HfPtPd2 (space group I4/mmm) by HSE06 -> mean density of states in a window of roughly ±0.2 eV centred on E_F 0.280 states/eV per atom, Fermi-surface average of v_F 6.758 10⁵ m/s
CoAu3Cu2Sn6 (space group C2/m, No. 12) by HSE06 -> mean density of states in a window of roughly ±0.4 eV centred on E_F 0.305 states/eV per atom
La3Te2S (space group P-3m1, No. 164), P_Te defect, 1/8 substitution by r2SCAN -> lattice constant a 4.412 Å, c 10.92 Å, ⟨d_NN⟩ (dopant site, 6-fold coordination) 2.990 Å, ΔV_atom/V_atom -1.528 %
(110) CoCu2 surface (space group P2/m, No. 10), 8.5 Å thin film by PBEsol -> workfunction 4.68 eV
Y2V2O7 (space group C2/m, No. 12) by PBEsol+SOC -> magnetization M 0.18 μB/atom
potassium pentavanadate (K3V5O14) (space group P31m, No. 157), Sn_V defect (4-fold site), 1/10 substitution by PBEsol -> net μ_spin per cell 1 Bohr magnetons, maximum atom-resolved spin moment 0.134 Bohr magnetons
CaNiSi2, (11-20)-oriented slab, about 8 Å thick, orientation given in the ordered crystal's axes, with strontium in place of the outermost calcium by PBEsol -> nearest-neighbor distance averaged over all atoms 2.469 Å, height difference Δz between the highest and lowest atoms 6.496 Å, distance from a substituent to the closest unsubstituted atom of the slab 3.148 Å
Na2CdSnBr6 (space group R3, No. 146) by PBE0 -> calculated widest gap in the density of states around E_F 3.678 eV, calculated energy separation between the highest filled and lowest empty states 3.678 eV
(001) Al2Ge2O7 surface (space group C2/c, No. 15), 4.6 Å thin film by PBEsol -> surface energy σ 1.45 J/m²
(010) SrAl2TiO6 surface (space group C2/c, No. 15), 11.0 Å thin film by TM -> calculated band gap E_g 2.62 eV
Sn2CdTe3 (space group Fmmm) by r2SCAN -> volume 30.9 Å^3/atom
(010) NbRu3Ni2Al4 surface (space group Amm2, No. 38), 6.3 Å thin film by r²SCAN-L (remark: doubtful: it includes the strain energy of another functional's geometry) -> surface energy σ 2.06 J/m²